First-principles data

crystal  symmetry  system  theory  cell volume per atom [A^3/atom]
Nb2HfN3  C2/m  -  DFT (PBEsol)  10.8
CuPt-ordered InGaSb2  R3m  +1.2% biaxial strain in the (0001) plane  DFT (PBE)  33.8